Computed values

| Compound | Space group | System | Functional | Result |
|---|---|---|---|---|
| cubic aluminium phosphide | - | -2% uniaxial strain parallel to [001] | GFN1-xTB (tight binding) | strain energy per atom 1.746 meV per atom; longitudinal stress in uniaxial tension (+) or compression (−) -1.282 GPa |
| silicon carbide | P3m1, trigonal | -2% uniaxial strain parallel to [1-100] | Tersoff (force field) | strain energy per atom 5.824 meV per atom; longitudinal stress in uniaxial tension (+) or compression (−) -8.815 GPa |
| TiSiC2 | P-4m2 | +2% biaxial strain in the (110) plane | PET-OMat-S (machine-learned potential) | strain energy per atom 5.420 meV per atom; average in-plane stress (σxx + σyy)/2 (tensile > 0) 3.440 GPa |
| titanium orthosilicate | I-4m2, tetragonal | uniaxial [110] strain of +2.4%, laterally clamped | PET-OMat-S (machine-learned potential) | strain energy per atom 5.639 meV per atom; longitudinal stress in uniaxial tension (+) or compression (−) 7.167 GPa |
| AlBPSb | P3m1, trigonal | +1.6% uniaxial strain parallel to [0001] | PBEsol+SOC | strain energy per atom 3.182 meV per atom; longitudinal stress in uniaxial tension (+) or compression (−) 3.294 GPa |
| delafossite copper(I) aluminate | R-3m, rhombohedral | +1% equibiaxial strain in (0001) | DFT-PBE | strain energy per atom 1.847 meV per atom; average in-plane stress (σxx + σyy)/2 (tensile > 0) 3.155 GPa |
| L12 Pt3Sn | - | +1% equibiaxial strain in (001) | PET-MAD-S 1.6 (machine-learned potential) | strain energy per atom 1.416 meV per atom; average in-plane stress (σxx + σyy)/2 (tensile > 0) 1.335 GPa |
| SiSn | P-6m2, hexagonal | +1.5% equibiaxial strain in (0001) | DFT-r2SCAN | strain energy per atom 5.790 meV per atom; average in-plane stress (σxx + σyy)/2 (tensile > 0) 2.231 GPa |
| zinc(II) selenide | - | uniaxial [001] strain of +2%, laterally clamped | PET-OMat-S (machine-learned potential) | strain energy per atom 2.335 meV per atom; longitudinal stress in uniaxial tension (+) or compression (−) 1.563 GPa |
| GeSi3 | P3m1, trigonal | -2% equibiaxial strain in (0001) | DFT-PBE | strain energy per atom 11.39 meV per atom; average in-plane stress (σxx + σyy)/2 (tensile > 0) -4.405 GPa |
| AsBGaSb | R3m, rhombohedral | +2.4% equibiaxial strain in (0001) | DFT (LDA) | strain energy per atom 13.99 meV per atom; average in-plane stress (σxx + σyy)/2 (tensile > 0) 4.510 GPa |
| antifluorite Na2Se | Fm-3m | +1% biaxial strain in the (001) plane | r2SCAN+D3(BJ) | strain energy per atom 0.682 meV per atom; average in-plane stress (σxx + σyy)/2 (tensile > 0) 0.550 GPa |
| tetragonal lead titanium oxide | P4mm, tetragonal | -1.6% equibiaxial strain in (001) | PBE+U | strain energy per atom 3.648 meV per atom; average in-plane stress (σxx + σyy)/2 (tensile > 0) -1.671 GPa |
| delafossite copper gallium oxide | - | uniaxial [0001] strain of +3.6%, laterally clamped | DFT (LDA) | strain energy per atom 21.35 meV per atom; longitudinal stress in uniaxial tension (+) or compression (−) 17.02 GPa |
| Al2PSb | P-4m2, tetragonal | uniaxial [100] strain of +2%, laterally clamped | PBE+D3(BJ) | strain energy per atom 3.694 meV per atom; longitudinal stress in uniaxial tension (+) or compression (−) 2.408 GPa |
| zinc(II) oxide | - | -0.8% equibiaxial strain in (0001) | PET-MAD-S 1.6 (machine-learned potential) | strain energy per atom 1.062 meV per atom; average in-plane stress (σxx + σyy)/2 (tensile > 0) -1.813 GPa |